| crystal | space group | case | method | remark | result | expt. |
|---|---|---|---|---|---|---|
| hcp Ca | P63/mmc | - | r2SCAN | - | a-axis lattice constant 3.933 Å; lattice constant c 6.487 Å; density ρ 1.532 g/cm3; mean distance to the closest neighbouring atom 3.933 Å; closest atom–atom distance 3.933 Å | a = 3.98, c = 6.52 Å (hcp, above 450 C); Ca (fc cubic, Fm-3m): density 1.55 g/cm³ (293 K) |
| ReEuBa2O6 | Fm-3m | - | PBEsol | not the ground state | DOS within ~0.2 eV of E_F 0.551 states/eV per atom; spin polarisation near the Fermi level 24.09 %; max. atomic spin moment m_s 6.259 μ_B | - |
| Al4Cu2Ni3Pt (11-20) | P3m1 | slab thickness = 8.0 Å | r2SCAN | - | work function 4.7 eV | - |
| BiRh4Sr2Sb3 | C222 | V(Sb)^0 defect (5-fold site), 30 atoms per supercell | LDA | - | DOS within ~0.4 eV of E_F 0.622 states/eV per atom | - |
| Mo3WS3Se5 | Cm | S(Mo)^0 defect (next to 2 S and 4 Se), 24-atom supercell, referenced to the pure elements | vdW-DF-cx | doubtful: it includes the strain energy of another functional's geometry | formation energy 4.8 eV | - |
| double perovskite MoYBa2O6 (110) | - | slab thickness = 5.9 Å | LDA | - | work function 2.5 eV | - |
| Cd3MgS2Te2 | Cm | - | r2SCAN | - | enthalpy of formation -0.8 eV/atom | - |
| ZnCu3Ni4 | I4/mmm | Al(Zn) defect, 1 of 4 replaced | r2SCAN | - | a-axis lattice constant 3.970 Å; lattice constant c 11.21 Å; doped-site bond distance d_avg, averaged over the 8 nearest neighbours 2.424 Å; ΔV_atom/V_atom -0.024 % | - |